[DD-PBE0] Cs2SrPb2Se2S2 (C2/m, no. 12): calculated smallest direct gap = 2.421 eV
[WC] NbZr2SiC4 (P3m1) (remark: doubtful: it includes the strain energy of another functional's geometry): formation energy = -0.04 eV/atom
[HSE06] LaAg2GeSi (I4mm, no. 107), +2.4% (001) biaxial strain: lowest optical phonon at the zone centre (negative if imaginary) = 72.59 cm⁻¹
[GFN1-xTB (tight binding)] InAl4BP6 (P3m1, no. 156): shear modulus (Hill average) = 31.24 GPa, Young's modulus (Hill average) = 82.57 GPa, elastic constant C11 = 114.2 GPa, elastic constant C12 = 61.65 GPa, elastic constant C13 = 47.19 GPa, elastic constant C33 = 156.1 GPa